Simulation summary

## substitutional Pd at the Al site 2.2 Å below the Al/Ir-terminated IrAl(110) surface
rev-vdW-DF2 results
Pd height above the topmost atoms of the clean surface: -2.23 angstrom
off-center displacement of Pd: 0.01 angstrom
nearest-neighbor Pd–Ir distance: 2.59 angstrom
nearest-neighbor Pd–Al distance: 2.99 angstrom
Bader charge on Pd: -0.13 e
maximal displacement magnitude among host atoms: 0.11 angstrom